Computed values

| formula | case | theory | remark | σ_ion (total, electron impact, 100 eV) [Å²] | σ_ion (total, electron impact, 200 eV) [Å²] | σ_ion (total, electron impact, 500 eV) [Å²] | σ_ion (total, electron impact, 1000 eV) [Å²] |
|---|---|---|---|---|---|---|---|
| gaseous TiCl3(OCH2CF3) | name: trichloro(2,2,2-trifluoroethoxo)titanium | binary-encounter-Bethe (BEB) theory on G0W0 levels//ωB97X-D3(BJ) | not checked against measurements | 21.6 | 18.0 | 11.0 | 6.79 |
| gaseous MoF5(NiPr2) | name: (diisopropylamido)pentafluoromolybdenum | binary-encounter-Bethe (BEB) theory on G0W0 levels//ωB97X-D3(BJ) | not checked against measurements | 28.2 | 24.0 | 14.9 | 9.26 |
| gaseous NbCl4(NCO) | name: tetrachloro(isocyanato)niobium | binary-encounter-Bethe (BEB) theory on G0W0 levels//ωB97X-D3(BJ) | not checked against measurements | 21.6 | 17.1 | 10.1 | 6.09 |
| gaseous SiMe2(OH)2 | name: dihydroxydimethylsilane | binary-encounter-Bethe (BEB) theory on G0W0 levels//ωB97X-D3(BJ) | not checked against measurements | 12.9 | 10.5 | 6.24 | 3.80 |
| gaseous SnMe3(NCO) | name: (isocyanato)trimethyltin | binary-encounter-Bethe (BEB) theory on G0W0 levels//ωB97X-D3(BJ) | not checked against measurements | 17.5 | 13.9 | 8.15 | 4.94 |
| gaseous SiF3(NHtBu) | name: (tert-butylamino)trifluorosilane | binary-encounter-Bethe (BEB) theory on G0W0 levels//ωB97X-D3(BJ) | not checked against measurements | 18.5 | 15.5 | 9.54 | 5.89 |